With transition-state theory on rev-vdW-DF2//r²SCAN+rVV10 (no better than guessing on published processes), we obtain for the initial uptake of MoCl5 after the inhibitor aniline (100 Pa; a full layer wherever it stays) on bare NiAl(110) versus amorphous SiO2 with 4.1 OH per nm² (precursor at 10 Pa) (remark: this method missed its lab check on sticking probabilities; first steps on ideal surfaces, not a film's selectivity; one patch of a glass that a learned potential made; the slab has a lower form; this approach missed its lab check on selectivity) a lg of the uptake rate on NiAl(110) relative to that on SiO2, at 250 °C of 2.0, a lg of the uptake rate on NiAl(110) relative to that on SiO2, at 400 °C of 2.5 and a lg of the uptake rate on NiAl(110) relative to that on SiO2, at 550 °C of 2.8.